Calculated properties

| Crystal | Symmetry | System | Functional | Remark | Thermopower at 900 K for a doping level of 1e+18 cm⁻³ [uV/K] | Thermopower at 900 K for a doping level of 1e+19 cm⁻³ [uV/K] | Thermopower at 900 K for a doping level of 1e+20 cm⁻³ [uV/K] | Thermopower at 900 K for a doping level of 1e+21 cm⁻³ [uV/K] |
|---|---|---|---|---|---|---|---|---|
| mercuric chromate | Cmcm, no. 63 | holes | r²SCAN with spin–orbit coupling | - | 798 | 600 | 403 | 215 |
| rocksalt yttrium bismuthide | - | holes | r²SCAN with spin–orbit coupling | The undoped crystal's own electrons and holes change the coefficient by 10 μV/K or more up to 10²¹ per cm³ at 300 K, up to 10²¹ at 600 K and up to 10²¹ at 900 K, and the second set's often at heavier doping and lower temperature too. Those values, of which some even have their sign reversed, hang on the overlap, and on giving electrons and holes the same relaxation time. r2SCAN can close a real gap. HSE06 gives these bands no gap | -19 | -18 | -17 | 0 |
| AuYBaSe3 | Cmcm, no. 63 | holes | r²SCAN with spin–orbit coupling | - | 630 | 433 | 248 | 105 |
| SrBa2BN3 | P4/mmm, no. 123 | holes | r²SCAN with spin–orbit coupling | The undoped crystal's own electrons and holes change the coefficient by 10 μV/K or more up to 10¹⁸ per cm³ at 900 K, and the second set's often at heavier doping and lower temperature too. Those values hang on the gap, and on giving electrons and holes the same relaxation time. r2SCAN usually makes a gap too narrow. HSE06 gives these bands a gap of 1.80 eV | 733 | 586 | 390 | 199 |